Computed values

Within PBEsol, cesium potassium selenide (CsKSe3) (Cm) is found to have a hole eff. mass (directional harmonic avg.) of 1.383 m_0.
thallium vanadium sulfide (Tl3VS4) (I-43m) was studied in PBEsol, where its formation energy equals -0.59 eV per atom.
Within LDA, a neutral As interstitial in In3P2As (Pmm2) (calculated in a cell of 24 atoms) (remark: doubtful: the moment doesn't fit the electron count, so bands are partly filled on this k-mesh) is found to have a total spin moment per cell of 0.513 μB and a maximum site-projected spin moment of 0.088 μB.
Cu4ICl3 (P-43m) was studied in SCAN, where its electron band mass equals 0.25 m_0.
a Ti2SiGe(11-20) slab (P-6m2) (5.2 Å thick) was studied in PBEsol, where its work function Φ equals 3.88 eV.
Within r2SCAN, the (11-20) surface of KO3Br (R3m) (14.8 Å film) is found to have a conduction band minimum below the vacuum level of 2.25 eV.
Te on the Sb site (next to 4 In) in indium aluminum antimonide (In2AlSb3) (I-4m2) (1 out of 15) was studied in PBE, where its theoretical highest occupied to lowest unoccupied eigenvalue gap equals 0.000 eV.
Within r²SCAN+D3(BJ), a sheet of WMoS3Se (Cm) (3 monolayers) (remark: doubtful) is found to have a conduction band minimum below the vacuum level of 5.15 eV.
Within PET-OMat-S (machine-learned potential), SrEuSi3Ge (Imm2) is found to have a G_H of 31.62 GPa, a VRH Young's modulus of 79.18 GPa, a max. Γ phonon freq. (computed cell) of 404.0 1/cm, a mixing energy relative to SrEuGe4 and SrEuSi4 in the I-4m2 structure of 13.37 meV/atom, a Voigt-Reuss-Hill Poisson ratio ν_VRH of 0.252 and an aggregate compressional wave velocity V_P of 4.441 km/s.
intermetallic Cu3Sn (P63/mmc) was studied in PBEsol, where its a-axis lattice constant equals 5.489 Å, its unit-cell edge length c equals 4.262 Å, its crystallographic density D_x equals 9.238 g/cc, its average nearest-neighbor distance ⟨d_NN⟩ equals 2.609 Å and its minimum distance between any two atoms equals 2.573 Å. In the lab, Cu3Sn (orthorhombic Cu3Ti type, Pmmn) shows a density of 8.9 g/cm³.
Within HSE06@PBE, a Pb2SSe(110) slab (P4/mmm) (9.0 Å thick) is found to have a conduction band minimum below the vacuum level of 3.53 eV.
Within PBEsol, the (10-10) surface of titanium(II) selenide (TiSe) (P63/mmc) (8.7 Å thick) is found to have a surface energy γ of 1.09 J m-2.
Co on the Pd site in intermetallic Hf2PdAl3 (R-3m) (1 out of 4) was studied in WC, where its DOS within ~0.4 eV of E_F equals 0.805 states/eV per atom.
lanthanum palladium germanide (LaPd2Ge2) (I4/mmm) was studied in PET-OMat-S (machine-learned potential), where its average volume per atom equals 19.9 Å³ per atom.
polar orthorhombic zirconium(IV) oxide was studied in HSE06@PBE, where its theoretical band gap equals 5.90 eV. In experiments on ZrO2 (phase not stated), the band gap is 5.8 eV (indirect).
Within TPSS, Ta8B3C (P422) (remark: doubtful: it includes the strain energy of another functional's geometry) is found to have a formation energy of -0.48 eV per atom.
intermetallic NaCd (Pmmn) was studied in LDA, where its DOS within ~0.2 eV of E_F equals 0.360 states/eV per atom.
scandium indium gallium oxide (Sc2InGaO6) (R3) was studied in PBE, where its hole eff. mass (directional harmonic avg.) equals 1.841 m_0.
Within PET-OMat-S (machine-learned potential), magnesium aluminum silicide (MgAl3Si8) (R-3m) is found to have a c44 of 22.91 GPa, a max. Γ phonon freq. (computed cell) of 403.0 1/cm, a mixing energy relative to MgSi2 and AlSi2 in the R-3m structure of 16.66 meV/atom, a Voigt-Reuss-Hill Poisson ratio ν_VRH of 0.313, an aggregate compressional wave velocity V_P of 6.514 km/s and a speed of sound (shear waves, polycrystal) of 3.401 km/s.
Within r2SCAN, P on the Se site (site 3 of 3) in Zn6S2Se3Te (Pm) (1 out of 6) is found to have an a-axis lattice constant of 6.928 Å, a unit cell dimension b of 3.917 Å, a unit-cell edge length c of 9.831 Å, an average distance from the dopant site to its 4 nearest neighbors of 2.304 Å and a change in cell volume per atom of -1.360 %.
A sheet of Hf4Se3S5 (Cm) (2 monolayers) was studied in r²SCAN+rVV10, where its theoretical minimum direct energy gap equals 1.061 eV.
A sheet of GaSe (P-6m2) (1 layer) was studied in HSE06@PBE, where its conduction band minimum below the vacuum level equals 3.43 eV. Experimentally, GaSe (phase not stated) has an electron affinity of 3.35 eV.
an InAl2P2As(010) slab (Imm2) (12.0 Å thick) was studied in HSE06@PBE, where its conduction band minimum below the vacuum level equals 4.20 eV.
an intermetallic PtCuAl4(101) slab (P4/mmm) (10.1 Å thick) was studied in r2SCAN, where its DOS within ~0.2 eV of E_F equals 0.373 states/eV per atom.